| compound | symmetry | system | functional | remark | surface energy γ [J/m²] |
|---|---|---|---|---|---|
| FeCl2 | P42/mnm | (100) surface, 11.9 Å film | LDA | not the ground state | 0.3 |